Crystal  System  Theory  Remark  Result
amorphous Si3N4 surface with 4.3 NH2 nm⁻² and 4.3 NH nm⁻²  reaction PH2(tBu) → C4H10P* + H* (by P-H scission, with the H going to the surface's N, opening one of the surface's Si-N bonds; PH2(tBu) = (tert-butyl)phosphine), lateral cell area: 1.16 nm²  r2SCAN+rVV10  its edge-sharing tetrahedra may be unusually reactive; one patch of a glass that a learned potential made; the slab has a lower form  H–N bond length of the newly formed bond in the product 1.01 Å; P–Si bond length of the newly formed bond in the product 2.33 Å
bare TiN(100)  reaction phenol → C6H5O* + H* (by C-H scission, with the H going to the surface's N), 1.16 nm² cell  r2SCAN+rVV10  -  H–N bond length of the newly formed bond in the product 1.03 Å